Calculated properties

[r²SCAN + SOC] AgAlSe2 (silver aluminum diselenide) (P-4m2), n-type carriers: S (600 K, doping 1e+18 cm⁻³) = -356 uV/K, S (600 K, doping 1e+19 cm⁻³) = -173 uV/K, S (600 K, doping 1e+20 cm⁻³) = -54 uV/K